DFT results

formula  symmetry  theory  mean distance from In to its 3 nearest neighbours [Å]  mean distance from Al to its 3 nearest neighbours [Å]
AlInB6N4P4  Pm, No. 6  r2SCAN+D3(BJ)  2.075  1.951